Computed values

compound  space group  case  theory  remark  result
AuZr  P4/nmm  (110) surface, 12.4 Å thick layer  DFT (PBEsol)  -  work function Φ 4.27 eV
trigonal Na3InCl6  P-31c  Br substituting for Cl, 1 in 24  hybrid DFT (HSE06)  -  energy of substitution 0.39 eV
Cr₂MnV  I4/mmm  (100) surface, 4.0 Å thick layer  DFT (PBEsol)  -  work function Φ 4.70 eV
In₂Ir₂Sr  I4/mmm  (100) surface, 6.7 Å thick layer  DFT (r2SCAN)  -  work function Φ 4.09 eV
GeIrMgRu  F4̄3m  -  DFT (PBEsol)  -  DOS within ~0.4 eV of E_F 0.461 states/eV per atom
orthorhombic O₃SrZr  Pnma  Ag_Sr, 1/8 substitution  hybrid DFT (HSE06)  -  theoretical width of the largest electronic gap close to E_F 3.800 eV; theoretical E_gap (HOMO-LUMO) 1.427 eV; net μ_spin per cell 1 μ_B; largest atomic spin magnetic moment 0.376 μ_B
Fe₃Ir  Pmmn  (100) surface, 6.0 Å thick layer  DFT (r2SCAN)  doubtful  work function Φ 4.95 eV
CuS₃ScSn  Cmc2₁  Cl_S (next to 1 Cu, 2 Sc and 1 Sn), Cl doping level: 16.7%  DFT (r2SCAN)  -  unit-cell parameter a 3.667 Å; b-axis length 14.79 Å; unit-cell edge length c 9.853 Å; average bond length at the dopant site (4 nearest neighbors) 2.786 Å; per-atom volume change ΔV/V_0 7.929 %
ordered WSe₀.₅Te₁.₅  P2₁/m  atomically thin sheet, 2 layers thick  HSE12s  -  theoretical direct gap E_g,dir 1.370 eV
ordered Ta₀.₅Nb₀.₅Pt₇  P4/mmm  Vac_Pt[0] (site 5 of 5), relative to the pure elements, supercell of 32 atoms  SevenNet-l3i5 (machine-learned potential)  -  defect formation enthalpy ΔH_f 1.07 eV
CuSr₂  I4/mmm  (110) surface, 8.0 Å thick layer  DFT (PBEsol)  -  surface energy γ 0.50 J m⁻²
ordered BaHf₀.₅Zr₀.₅Sn₂O₇  C2  -  mBJ  -  harmonic mean of the directional hole effective masses 2.362 m₀
rock-salt CdS  Fm-3m  -  LDA (VWN)  -  theoretical E_gap (HOMO-LUMO) 0.000 eV
In₂Pd₉Sb  P4/mmm  In_Pd[0] (site 4 of 4), 24 atoms/cell  r²SCAN+D3(BJ)  -  DOS within ~0.4 eV of E_F 0.305 states/eV per atom
Ga₂In₃Mg₄  C2/m  -  DFT (r2SCAN)  -  DOS within ~0.2 eV of E_F 0.387 states/eV per atom
AuKSe  Cmcm  (010) surface, 4.1 Å thick layer  hybrid DFT (HSE06)  -  surface energy γ 0.17 J m⁻²
Ni₃PtS₄  Fmmm  -  DFT (r2SCAN)  -  V/N 16.4 A^3/atom
Mg2PbMnO6  R3  Bi substituting for Pb, 1 in 4  DFT (PBEsol)  doubtful  theoretical width of the largest electronic gap close to E_F 0.289 eV
Ba₆Ge₃Si₂SnZn₆  P6̄2m  -  DFT (PBEsol)  -  V/N 27.2 A^3/atom
GeHfMo  Pnma  (001) surface, 12.4 Å thick layer  optB86b-vdW  doubtful: it includes the strain energy of another functional's geometry  surface energy γ 2.40 J m⁻²
HfPtNi4  F-43m  neutral Ni vacancy, 24-atom cell  DFT (r2SCAN)  -  DOS within ~0.4 eV of E_F 1.057 states/eV per atom
MgFe2Pd9  P4/mmm  neutral Pd vacancy (site 1 of 4), 48-atom cell  DFT (PBEsol)  -  DOS within ~0.4 eV of E_F 0.855 states/eV per atom; DOS spin polarization near E_F -26.38 %; net μ_spin per cell 33.16 μ_B; largest atomic spin magnetic moment 3.263 μ_B
ordered Hf₀.₅Ti₁.₅CN  Pmmm  Vac_N[0] (next to 2 Hf and 4 Ti), relative to the pure elements, supercell of 32 atoms  rev-vdW-DF2  doubtful: it includes the strain energy of another functional's geometry  defect formation enthalpy ΔH_f 3.24 eV
ordered Mg₀.₂Zn₀.₈Zr  P4/mmm  (101) surface, 13.0 Å thick layer  GAM  -  DOS within ~0.2 eV of E_F 0.834 states/eV per atom
inverse Heusler CoFe₂Ge  -  Li_Ge, 1/8 substitution  PBEsol+DMFT  -  maximum dynamically screened moment of a d shell in the paramagnetic state 2.434 μ_B; largest instantaneous d-shell magnetic moment 2.666 μ_B
PdAl  P213  Cu substituting for Pd, 1 in 16  DFT (r2SCAN)  -  unit-cell parameter a 4.857 Å; average bond length at the dopant site (13 nearest neighbors) 2.768 Å; per-atom volume change ΔV/V_0 -0.457 %
AlBaInPd₂  P4/nmm  -  DFT (PBEsol)  -  formation enthalpy -0.65 eV per atom
CaLa₂Pd₂  P4/mbm  (100) surface, 11.9 Å thick layer  HISS  -  work function Φ 2.72 eV
S₁₀SnW₄  Cm  -  HSE06+D3(BJ)  doubtful: the gap is so narrow that the bands may be inverted  harmonic mean of the directional hole effective masses 1.609 m₀
ordered Zr₀.₅Ti₀.₅N  C2/m  (010) surface, 7.8 Å thick layer  DFT (PBEsol)  -  work function Φ 3.00 eV
GeRh₅Sc₆  Immm  -  hybrid DFT (HSE06)  -  DOS within ~0.4 eV of E_F 0.341 states/eV per atom
F₃Li₂MoNaO₃  R3  -  DFT (LDA)  -  transverse sound velocity v_t of the polycrystalline aggregate 3.093 km s⁻¹; elastic Debye temperature θ_D 466.5 K